r2SCAN meta-GGA run on monoclinic indium gallium zinc oxide InGaZnO4 (space group P2/m), N substitutional on O neighboring a Sn substitutional on In (NO–SnIn), with its cations ordered, in its lowest form at each charge (remark: the pair may not be bound; the supercell may bias an open shell's anisotropy; not checked against measurements) finished: slope of the formation energy with tensile biaxial strain in the (001) plane (charge +1, Fermi level at the valence band top) = 89 meV/%, slope of the formation energy with tensile strain under uniaxial stress along [100] (charge +1, Fermi level at the valence band top) = 13 meV/%
DD-r²SCAN run on monoclinic HfO2 (space group P21/c), Ir on Hf's site, in its lowest form at each charge (remark: the supercell may bias an open shell's anisotropy; not checked against measurements) finished: slope of the formation energy with tensile biaxial strain in the (001) plane (charge 0) = 92 meV/%, slope of the formation energy with tensile strain under uniaxial stress along [100] (charge 0) = -7 meV/%